DFT results

Compound & Symmetry & System & Method & Result \\
\hline
PbSiGe₆ & Amm2, no. 38 & ε = +1.6% along [010], all other strain components zero & DFT-PBE & mean distance to the nearest neighbour 2.535 Å; shortest distance from Si to its first shell of neighbours 2.529 Å; longest distance from Si to its first shell of neighbours 2.551 Å \\
RuCoNiSi6 & P3m1 & -0.75% uniaxial strain along [0001] & DFT-PBE & lattice constant a 3.849 Å; lattice constant c 9.620 Å; density 5.210 g/cm³; mean distance to the nearest neighbour 2.331 Å; shortest distance from Ru to its first shell of neighbours 2.401 Å; longest distance from Ru to its first shell of neighbours 2.512 Å \\